First-principles data

Au1 Hf1 Nb1 Ti1 [No. 99]; r2SCAN+SOC; calculated bandgap energy: 0.0 eV
O6 Pb1 Sn1 Ti2 [No. 107]; r2SCAN; calculated bandgap energy: 1.4 eV
BiO2 (bismuth dioxide) [No. 15], +3% [001] uniaxial strain, lateral dimensions fixed; HISS; calculated bandgap energy: 3.1 eV [expt.: unstrained BiO2 (monoclinic, C2/c): optical gap 2.0 eV (powder, UV-Vis diffuse reflectance)]
Ag2ScF5 [Immm], on the lattice of Ag2AlF5; CAM-B3LYP; calculated bandgap energy: 6.5 eV
Nb2CuC MAX phase; AM05; calculated bandgap energy: 0.0 eV
Mg2Zn4S3Te3 [P3m1], on the lattice of Cd2Zn4S3Te3; HSE06; calculated bandgap energy: 1.3 eV
Cu2Ga2Se3Te [C2], +2.4% shear strain between [100] and [010]; DD-r2SCANH+SOC; calculated bandgap energy: 1.1 eV
In1 Sb1 Se3 [No. 11]; r2SCAN-L; calculated bandgap energy: 0.7 eV [expt.: In1 Sb1 Se3 (α, orthorhombic): band gap 1.1 eV]
Ag1 Au1 Cl6 [No. 148], under biaxial strain of -1.5% in the (0001) plane; PBEsol+D3(BJ)-ATM; calculated bandgap energy: 0.2 eV
Al1 Ba1 Nb1 O6 Sr1 [No. 216]; OFR2; calculated bandgap energy: 3.1 eV
Al3 As5 B2 [No. 160]; HSE06; calculated bandgap energy: 1.3 eV
Ni3 Pt1 [No. 166]; LDA (VWN); calculated bandgap energy: 0.0 eV